formula & space group & method & result \\
\hline
MnFeNiAl & F-43m & r²SCAN & absorption of a small sphere in water (400 to 700 nm) 12 μm²/μm³; absorption of a small sphere in water (700 to 1350 nm) 4.7 μm²/μm³ \\
YMoFe11 & Imm2 & r²SCAN & nearest neighbours (Mo–Fe) 2.37 Å; nearest neighbours (Fe–Fe) 2.39 Å; nearest neighbours (Y–Fe) 3.00 Å \\
BiO(NO3) & Pcca & r2SCAN shifted to the HSE06 gap+SOC & refractive index at 589 nm (along a) 2.21; refractive index at 589 nm (along b) 2.32; refractive index at 589 nm (along c) 2.21 \\
KZnBe3F9 & P-6c2 & r²SCAN & electrons per atom (filled shells, K 3p) 6.0; band centre from the valence band top (filled shells, K 3p) -9.67 eV; electrons per atom (filled shells, Zn 3d) 10; band centre from the valence band top (filled shells, Zn 3d) -2.06 eV; electrons per atom (filled shells, F 2p) 5.7; band centre from the valence band top (filled shells, F 2p) -2.41 eV \\